Computed values

HSE06 hybrid DFT gives fluorine substituting for sulfur in tolovkite (IrSSb) (sublattice concentration 1/8) (remark: doubtful: it includes the strain energy of another functional's geometry) a ΔE_sub of 0.54 eV.